Computed values

| compound | symmetry | system | functional | remark | result |
|---|---|---|---|---|---|
| Co2Al2Si | P-3m1 | compare: elements | PBEsol | - | volume in PBEsol 12.64 Å³ per atom; formation energy in PBEsol -0.585 eV per atom |
| ZnBeSe2 | I-42d | - | HSE06 | - | theoretical least direct gap 3.58 eV |
| Tl2Sn2S5 | C2/c | wavelength: 355, thickness: 2000, diameter: 80, bias: 5, gap: HSE06, bands: semilocal, electron mobility: 20, hole mobility: 1.5, permittivity: 10, shift: 1.25 | a device simulation on DFT inputs | with an input set by hand | mobility of electrons in the photodiode 20.0 cm²/(V s); mobility of holes in the photodiode 1.5 cm²/(V s) |
| KTlO2 | R-3m | - | r²SCAN+rVV10 | - | net magnetic moment 0.0 μB/atom |
| FeCo7 | Fm-3m | - | phonons alone in PBEsol, with the spins held in order, at 300 K | - | phonon-limited mean free path of electrons at 300 K 57.9 nm; phonon-limited resistivity at 300 K 2.46 μΩ cm |
| Cd3ZnTe4 | P-43m | - | HSE06 with spin-orbit coupling | - | theoretical band gap 1.4 eV |
| CsPN2 | Cmce | - | rev-vdW-DF2 | - | formation energy -0.6 eV/atom |
| SrGaP | Pnma | (001) surface | r2SCAN | - | surface energy 0.7 J/m2 |